the gas-phase reaction Ru(EtCp)Et(CO)2 + NH3 → Ru(EtCp)(NH2)(CO)2 + C2H6 was studied in ωB97M(2)//PBE0-D3(BJ) (remark: not checked against measurements), where its ΔH_298K for the reaction equals 16.8 kJ mol⁻¹.

Within PBEsol ΔSCF on r2SCAN+rVV10 geometries, a surface Cu atom (bonded to 9 Cu, and to C and Fe of the adsorbate; level with the adsorbate-free surface's top heavy atom; one of 2 alike) beside reacted Fe(CO)5 (split into C4FeO4 (on Cu) and CO (on Cu)) on bare Cu(111) (coverage 1.14 per nm²) (remark: its lab check passed, but had no case like this; other products may be lower) is found to have a Cu 2p3/2 BE (vs. E$_F$, one-point calibration to experiment) of 932.97 eV and a Cu 2p3/2 core-level shift with respect to the substrate line of 0.16 eV.

Within HISS, the $\mathrm{Cr_{Hf}}$ defect in monoclinic HfO$_2$ in P2$_1$/c (M$_{tot}$ = 2 μ_B at q = 0, M$_{tot}$ = 3 μ_B at q = -1) (remark: such barriers missed their lab check, and real ones can be far lower) is found to have a classical activation energy for electron capture at charge 0, from the CC diagram of 2.19 eV.

Within r2SCAN on HSE06 geometries, the $\mathrm{P_{O}}$ defect in Ga1 In1 O4 Zn1 in P2/m (Ga and Zn ordered in rows, charge 0, spin 1/2, on the O site with 2 Ga and 2 Zn at a mean 2.03 Å, about Cs symmetry, nucleus: In with 6 O at 2.13 to 2.24 Å, 3.44 Å from the atom with the most spin) (remark: this charge is never the stable one) is found to have a NQCC of ¹¹⁵In of 161 MHz and a local spin population from Voronoi analysis of 0.001 electrons.

The reaction Hf(NO3)4 → HfN4O12* (with its ring open) at a full inhibitor layer of aniline (bound by aniline → C6H6N* + ½ H2; 1.9 per nm²), less one molecule per cell, on clean Ru(0001) surface (simulation cell cross-section 1.57 nm²) was studied in rev-vdW-DF2//r2SCAN+rVV10 (remark: not checked against measurements; other bonds change too), where its reaction energy to the adsorbed products, relative to the separated reactants equals -6.77 eV.

the reaction CH3NH* → CH3* + NH* on Mo(321) was studied in harmonic transition-state theory on RPBE//rev-vdW-DF2, where its base-10 logarithm of the forward reaction rate constant in s⁻¹ at 200 °C equals -2.3, its base-10 logarithm of the forward reaction rate constant in s⁻¹ at 300 °C equals 0.5, its base-10 logarithm of the forward reaction rate constant in s⁻¹ at 400 °C equals 2.4 and its log10 of the reverse rate coefficient in s⁻¹ per surface site at 300 °C, for unit coverages of the reacting species equals -7.6.

Within rev-vdW-DF2, Nb on Mo's site in free-standing monolayer 2H-MoSe2 (remark: such values missed their lab check) is found to have a charge-state transition level (0/-) referenced to the VBM of 0.42 eV, a charge-state transition level (0/-) under the CBM of 1.08 eV and an ε(0/-1) − E$_{vac}$ of -5.12 eV.

Within scalar-relativistic PBE0, a pair of neutral Al and Pb atoms in vacuum (lowest-lying state found, measured from the free-atom dissociation limit) (remark: not checked against measurements; lacks spin-orbit coupling, which matters here) is found to have an E$_{int}$ at R = 1 Å of 134.8 eV, an E$_{int}$ at R = 1.1 Å of 86.92 eV, an E$_{int}$ at R = 1.2 Å of 57.13 eV, an E$_{int}$ at R = 1.3 Å of 38.10 eV, an E$_{int}$ at R = 1.4 Å of 25.56 eV and an E$_{int}$ at R = 1.5 Å of 17.08 eV.

The $\mathrm{W_{B}}$ defect in c-BN (neutral charge state with 1 unpaired electron) was studied in PBEsol (remark: from a small supercell, whose images affect the defect strongly; the force constants are rough; sensitive to a small gap between the defect's levels), where its minimum principal value of the onsite force-constant tensor Φ$_{ii}$ of the tungsten atom equals 32.5 eV/Å², its W self-force constant in the principal direction of intermediate stiffness equals 42.8 eV/Å² and its on-site IFC of W (stiffest axis) equals 47.6 eV/Å².

Within ωB97M-V//ωB97X-D3(BJ), the gas-phase dissociation GaMe(OH)2⁻ → Ga(OH)2 + CH3⁻ (remark: not checked against measurements) is found to have a dissociation energy D_0 of 3.34 eV.

Within RPBE on r2SCAN geometries, dissolved Mg in NiSi in Pnma (rich limits set by the pure elements or spontaneous vacancies, ignoring other compounds) (remark: the same calculation in r2SCAN missed its lab check; this route is in doubt) is found to have a Ni-rich equilibrium activation enthalpy of diffusion via V_Si, with its most stable site as the zero of energy of 1.93 eV and an equilibrium activation energy Q for diffusion via Si vacancies in the Si-rich limit, measured from its lowest-energy site of 2.85 eV.

the gas-phase ligand exchange TaCl5 + AlI3 → TaCl4I + AlClI2 was studied in ωB97X-D3(BJ), where its r(Ta–I) for the bond formed in the first product equals 2.61 angstrom, its Ta–I Mayer bond order in the first product (new bond) equals 1.27 and its Hirshfeld stockholder charge on the first product's tantalum atom equals 0.54 e.

Within r2SCAN, nitrogen substituting for oxygen in amorphous indium zinc oxide with In:Zn = 5:1 (O site, d(O–Zn) = 1.97, 2.01 Å and d(O–In) = 2.16, 2.18 Å in the pristine structure) (remark: a learned potential made the glass; not checked against measurements, and a related check on crystals missed; one site in one model) is found to have a reaction energy for filling the oxygen vacancy with ½N$_2$ (charge state 0 → -1, Fermi level at the CBM, negative if favorable) of 0.48 eV and a reaction energy for filling the oxygen vacancy with ½N$_2$ (charge state +2 → -1, Fermi level at the CBM, negative if favorable) of 2.00 eV.

A Zn atom (neighbours O at 1.97, 2.04, 2.08 and 2.16 Å; nearest metal Ga at 3.15 Å; 3.43 Å from the defect) at interstitial H (charge +1; as a hydroxyl; nearest metals Ga at 2.4 Å, In at 2.7 Å, In at 2.7 Å, Ga at 3.0 Å and Zn at 3.3 Å) in amorphous In-Ga-Zn oxide (In:Ga:Zn = 1:3:2) was studied in r2SCAN ΔSCF (remark: not checked against measurements; a learned potential made the glass; without the cell's charged background, about 0.2 eV higher per unit of positive charge), where its Zn 2p XPS binding energy shift vs. the mean over Zn atoms in the defect-free film equals 0.51 eV.

The $\mathrm{Mg_{Ti}}$ defect in anatase TiO$_2$ (charge -1, spin 1/2, about C2v symmetry, nucleus: Ti with 6 O at 1.84 to 2.07 Å, 2.07 Å from the atom with the most spin, mean of 2 alike) was studied in r2SCAN on HSE06 geometries (remark: this charge is never the stable one; in a test radical the isotropic part was over 25% off the all-electron value), where its isotropic part of the ⁴⁷Ti hyperfine tensor equals 4.97 MHz and its titanium-47 axial hyperfine parameter b, defined by A∥ = a + 2b equals -0.23 MHz.

Within transition-state theory with Eckart tunneling on PBE0-D3(BJ)//ωB97X-D3(BJ), the gas-phase oxidative addition Ru(C2H5)Cp(CO) + CH4 → RuH(C2H5)(CH3)Cp(CO) (remark: the same calculation in ωB97M-V missed its lab check on rates; a lower saddle may exist; may be far slower at low pressure) is found to have a base-10 logarithm of the limiting high-pressure rate constant k$_∞$ in cm³ molecule⁻¹ s⁻¹ at 100 °C of -23.3, a base-10 logarithm of the limiting high-pressure rate constant k$_∞$ in cm³ molecule⁻¹ s⁻¹ at 200 °C of -21.2, a base-10 logarithm of the limiting high-pressure rate constant k$_∞$ in cm³ molecule⁻¹ s⁻¹ at 300 °C of -19.7 and a base-10 logarithm of the limiting high-pressure rate constant k$_∞$ in cm³ molecule⁻¹ s⁻¹ at 400 °C of -18.7.

Zn diffusion by exchange with a vacancy in Hf1 N1 in Fm-3m (occupying the N lattice site, associated with a missing N atom) was studied in PBEsol on r2SCAN geometries (remark: not checked against measurements; activation energies built on it missed their lab check), where its barrier to long-range 3D migration equals 3.51 eV and its highest transition-state energy among the impurity hops, referenced to the ground-state impurity–vacancy complex equals 3.51 eV.

Within transition-state theory on r2SCAN-D4//PBE0-D3(BJ), the gas-phase reaction VEt4 + H2O → VEt3(OH) + C2H6 (remark: not checked against measurements; the barrier from the reactants' complex may be much higher) is found to have a lg(k′/s⁻¹) at 200 °C and 100 Pa coreactant partial pressure, pseudo-first-order of -0.6, a lg(k′/s⁻¹) at 300 °C and 100 Pa coreactant partial pressure, pseudo-first-order of -0.1 and a lg(k′/s⁻¹) at 400 °C and 100 Pa coreactant partial pressure, pseudo-first-order of 0.2.

PtCl2(CO)2 + SiH2Cl2 → PtH(SiHCl2)Cl2(CO)2 (gas phase, oxidative addition) was studied in CCSD(T)//ωB97X-D3(BJ) (remark: the same calculation in ωB97M-V missed its lab check on activation energies; its basis overbinds saddles with such heavy atoms, so the barrier is probably too low), where its H(TS) − H(separated reactants) at 298 K on the singlet (S = 0) surface equals 94.8 kJ mol⁻¹.

The reaction P (adatom) + Si (top layer) → P (top layer) + Si (adatom) (an adatom's exchange into the top layer) on clean Si(001)-2x1 with its in-plane lattice constant changed by −1.5% (periodic surface cell, 2.29 nm²) was studied in r2SCAN+rVV10, where its ZPE contribution to the activation energy equals -0.03 eV and its zero-point correction to ΔE$_{rxn}$ equals -0.01 eV.

the transition state of the gas-phase ligand metathesis of BBr$_3$ with BH$_3$ yielding BHBr$_2$ and BH$_2$Br (S = 0 pathway, step 1 of 2) was studied in ωB97X-D3(BJ), where its r_B–Br (bond formed during the reaction) equals 2.45 angstrom and its Mayer bond order of the new B–Br bond made by the reaction equals 0.36.

Within r2SCAN, an In atom (bonded to 5 O; 3.21 Å from the defect) at interstitial H (charge -1; as a hydroxyl; nearest metals In at 2.6 Å, In at 2.6 Å, In at 3.2 Å, Ga at 3.3 Å and Zn at 3.7 Å) in In-Ga-Zn oxide (amorphous, 3:1:1 metal atomic ratio) (remark: such values missed their lab check, which had only other elements; a learned potential made the glass; metals trap two of the electrons, and in HSE06 such forms are almost never as stable as charge +1) is found to have a ¹¹⁵In nuclear quadrupole coupling constant (C_Q) of 331 MHz and a η$_Q$ of 0.20.

Within r2SCAN, the $\mathrm{H_{i}}$ defect in ordered PbZr$_{0.5}$Ti$_{0.5}$O$_3$ in R3m is found to have a r$_{min}$(H–O), charge state q = +1 of 0.98 angstrom and a r$_{min}$(H–Zr), charge state q = -1 of 2.00 angstrom.

Within transition-state theory on HSE06-D3(BJ)//r2SCAN+rVV10, dicarbonyl(cyclopentadienyl)(ethyl)ruthenium adsorbed on methylated amorphous SiO$_2$ with 2.8 Si-CH$_3$/nm² and 1.4 OH/nm² (model of SiOCH) (surface cell area 1.45 nm², p = 10 Pa) (remark: not checked against measurements; one patch of a glass that a learned potential made; the slab may have a lower form) is found to have a log₁₀ of the equilibrium fractional surface coverage of the undissociated molecule at 250 °C, reactions excluded of -7.1.